## Ni5AlAs2 (Immm)
r²SCAN results
C44: 71.8 GPa
C55: 52.6 GPa
C66: 84.4 GPa

## AsBi2La4Te (P2/m)
r2SCAN+rVV10 results
C46: 20.6 GPa

## C10H9Cl2HgN3 (P-1)
r2SCAN+rVV10 results
C44: 3.3 GPa
C55: 7.7 GPa
C66: 4.4 GPa
C14: 1.4 GPa
C15: -0.4 GPa
C16: 0.5 GPa

## La5Ge4 (Pnma)
r²SCAN results
C11: 109 GPa
C12: 27.4 GPa
C13: 33.7 GPa
C22: 103 GPa
C23: 32.0 GPa
C33: 109 GPa

## BaN3Ru (Cmcm)
r²SCAN results
C11: 179 GPa
C12: 70.7 GPa
C13: 39.7 GPa
C22: 153 GPa
C23: 58.0 GPa
C33: 153 GPa

## ScHSe (P-6m2)
r²SCAN results
C11: 199 GPa
C12: 57.3 GPa
C13: 40.3 GPa
C33: 214 GPa
C44: 76.1 GPa

## IrScZn4 (F-43m)
r²SCAN results
C11: 278 GPa
C12: 82.7 GPa
C44: 89.1 GPa

## MgAuO2 (Cmmm)
r²SCAN results
C44: 79.2 GPa
C55: 21.0 GPa
C66: 36.7 GPa

## Ti6WRh5 (Cmmm)
r²SCAN results
C44: 72.8 GPa
C55: 71.7 GPa
C66: 56.4 GPa

## AgScZr (Cmcm)
r²SCAN results
C11: 113 GPa
C12: 81.9 GPa
C13: 50.6 GPa
C22: 135 GPa
C23: 67.4 GPa
C33: 138 GPa

## P2Pd2Y (I4/mmm)
r²SCAN results
C11: 216 GPa
C12: 79.0 GPa
C13: 120 GPa
C33: 227 GPa
C44: 69.7 GPa
C66: 41.1 GPa

## SrCl2·6H2O (P321)
r2SCAN+rVV10 results
C11: 45.0 GPa
C12: 27.2 GPa
C13: 15.0 GPa
C33: 32.4 GPa
C44: 12.2 GPa
C14: 1.4 GPa